Formula; Symmetry; System; Method; Remark; Result
ordered Hf0.5Zr0.5O2; P-1; substitutional palladium on the zirconium site (Pd(Zr)), ordered alloy; r2SCAN; the spin is unsure; local magnetic moment on the Pd atom in charge state -3, within its PAW sphere 0.74 Bohr magnetons
Ga vacancy near the interface of coherently strained Al0.25Ga0.75N on GaN(0001); -; depth 4.2 Å in GaN, interface 2 = N-polar (000-1) GaN meeting Al0.25Ga0.75N, 4 N nearest neighbours; r2SCAN; "one site in one model; a metastable level in HSE06; the defect moves or rebonds away from this site; includes a wider rearrangement of the stack; the same calculation in HSE06 missed its lab check"; (+3/+2) charge transition level above the VBM of GaN 0.35 eV